Calculated properties

| Compound | Space group | Case | Method | Remark | Result |
|---|---|---|---|---|---|
| cubic rocksalt (B1) AlN with lithium and tantalum substituting 4.17% and 4.17% of the cations, respectively | - | fully relaxed, single Al44Li2Ta2N48 SQS | PBEsol | not checked against measurements | lattice constant a 4.074 Å |
| polar orthorhombic (Pca21) HfO2 with Sc on 9.38% of the cation sites and V on 9.38% of the cation sites | - | fully relaxed, single Hf26Sc3V3O64 SQS | LDA | not checked against measurements | lattice constant a 5.184 Å; lattice constant b 4.943 Å; lattice constant c 4.978 Å |
| layered hexagonal (held flat) AlN with Zn on 16.7% of the cation sites and Ti on 16.7% of the cation sites | - | clamped to the wurtzite phase's (0001) plane at 0% biaxial strain, one quasi-random Al32Zn8Ti8N48 cell | PBEsol | not checked against measurements | lattice constant a 3.168 Å; lattice constant c 4.505 Å |
| Cd-doped layered hexagonal ZnO (8.33% of cation sites, layers held flat) | - | wz (0001) in-plane lattice, ε_∥ = +3%, 1 SQS, Zn44Cd4O48 | r2SCAN | not checked against measurements | lattice constant a 3.365 Å; lattice constant c 4.682 Å |
| polar orthorhombic (Pca21) HfO2 with La on 3.12% of the cation sites, Y on 3.12% of the cation sites and compensating vacancies on 1.56% of the O sites | - | stress-free, one quasi-random Hf30LaYO63 cell | r2SCAN | not checked against measurements | lattice constant a 5.267 Å; lattice constant b 5.047 Å; lattice constant c 5.094 Å |
| SrO:Be (rock salt, 2 Be_Sr in 16 f.u.) | - | one quasi-random supercell, stress: none, space group: P-1, pseudocubic axes: a ≤ b ≤ c | r²SCAN+rVV10 | not checked against measurements | lattice constant a 5.086 Å; lattice constant b 5.092 Å; lattice constant c 5.107 Å; volume per formula unit 32.99 Å³; largest deviation of a cell angle from 90° 2.9 degrees |
| zb-GaN:Be,Zr with Be on 16.7% and Zr on 16.7% of cation sites | - | fully relaxed, single Ga32Be8Zr8N48 SQS | LDA | not checked against measurements | lattice constant a 4.453 Å |
| Be-doped layered hexagonal ZnO (25% of cation sites, layers held flat) | - | wz (0001) in-plane lattice, ε_∥ = -2%, 1 SQS, Zn36Be12O48 | r2SCAN | not checked against measurements | lattice constant a 3.036 Å; lattice constant c 5.514 Å |
| (Ti, C)-codoped Al0.75Sc0.25N in the layered hexagonal structure (buckling fixed at zero, 8.33% cation and 8.33% anion substitution, respectively) | - | fully relaxed, single Al32Sc12Ti4C4N44 SQS | LDA | not checked against measurements | lattice constant a 3.397 Å; lattice constant c 4.232 Å |
| polar orthorhombic (Pca21) ZrO2 with Mg on 6.25% of the cation sites and W on 6.25% of the cation sites | - | fully relaxed, single Zr28Mg2W2O64 SQS | LDA | not checked against measurements | lattice constant a 5.199 Å; lattice constant b 4.992 Å; lattice constant c 5.017 Å |
| GaN with dual cation substitution by Mg (12.5%) and Mo (4.17%) in the layered-hexagonal (h-BN-type) phase, layers held planar | - | fully relaxed, single Ga40Mg6Mo2N48 SQS | LDA | not checked against measurements | lattice constant a 3.318 Å; lattice constant c 4.610 Å |
| polar orthorhombic (Pca21) HfO2 with Ca on 6.25% of the cation sites and Ta on 12.5% of the cation sites | - | fully relaxed, single Hf26Ta4Ca2O64 SQS | r2SCAN | not checked against measurements | lattice constant a 5.255 Å; lattice constant b 5.028 Å; lattice constant c 5.070 Å |
| AlN with dual cation substitution by Li (8.33%) and Hf (16.7%) in the layered-hexagonal (h-BN-type) phase, layers held planar | - | fully relaxed, single Al36Hf8Li4N48 SQS | PBEsol | not checked against measurements | lattice constant a 3.400 Å; lattice constant c 4.221 Å |
| vacancy-compensated Zr-doped AlN in the layered hexagonal phase, kept flat, with 6.25% Zr and 2.08% vacancies per cation site | - | wz (0001) in-plane lattice, ε_∥ = 0%, 1 SQS, Al44Zr3N48 | r2SCAN | not checked against measurements | lattice constant a 3.153 Å; lattice constant c 4.456 Å |
| tetragonal NbAl3 | I4/mmm | D022 structure, loaded in constant isotropic tension of 2 GPa | PBEsol | - | lattice constant a 3.844 Å; lattice constant c 8.618 Å |
| polar orthorhombic (Pca21) HfO2 with Ca on 3.12% of the cation sites and Ta on 6.25% of the cation sites | - | fully relaxed, single Hf29Ta2CaO64 SQS | r²SCAN+rVV10 | not checked against measurements | lattice constant a 5.233 Å; lattice constant b 5.016 Å; lattice constant c 5.046 Å |
| sphalerite-type ZnO with Co occupying 4.17% of the cation sublattice | - | fully relaxed, single Zn46Co2O48 SQS | LDA | not checked against measurements | lattice constant a 4.489 Å |
| polar orthorhombic (Pca21) ZrO2 with La on 9.38% of the cation sites and V on 9.38% of the cation sites | - | stress-free, one quasi-random Zr26La3V3O64 cell | PBEsol | not checked against measurements; the polar phase is strongly distorted | lattice constant a 5.365 Å; lattice constant b 5.074 Å; lattice constant c 5.120 Å |
| Sn-substituted perovskite SrHfO3 (2 Sn on Hf sites per 8 formula units) | - | one quasi-random supercell, stress: none, space group: P21/m, pseudocubic axes: a ≤ b ≤ c | PBEsol | not checked against measurements | lattice constant a 4.062 Å; lattice constant b 4.065 Å; lattice constant c 4.066 Å; volume per formula unit 67.14 Å³; mean bond angle at the anions that join octahedra 156.7 degrees; largest deviation of a cell angle from 90° 0.3 degrees |
| orthorhombic Pd3Be | Cmcm | - | r2SCAN | - | lattice constant a 2.8738 Å; lattice constant b 9.5421 Å; lattice constant c 7.6277 Å |
| polar orthorhombic (Pca21) Hf0.5Zr0.5O2 with Sc on 12.5% of the cation sites and W on 6.25% of the cation sites | - | stress-free, one quasi-random Hf13Zr13Sc4W2O64 cell | LDA | not checked against measurements | lattice constant a 5.188 Å; lattice constant b 4.977 Å; lattice constant c 5.001 Å |
| sphalerite-type ZnS with Cd occupying 25% of the cation sublattice | - | fully relaxed, single Zn36Cd12S48 SQS | r²SCAN+rVV10 | not checked against measurements | lattice constant a 5.486 Å |
| layered hexagonal (held flat) Al0.75Sc0.25N with O on 6.25% of anion sites and compensating vacancies on 2.08% of cation sites | - | wz (0001) in-plane lattice, ε_∥ = +1%, 1 SQS, Al35Sc12N45O3 | r²SCAN+rVV10 | not checked against measurements | lattice constant a 3.254 Å; lattice constant c 4.415 Å |
| wurtzite-phase Zn0.67Mg0.33O in which selenium occupies 4.17% of the anion positions | - | fully relaxed, single Zn32Mg16O46Se2 SQS | PBEsol | not checked against measurements | lattice constant a 3.275 Å; lattice constant c 5.223 Å |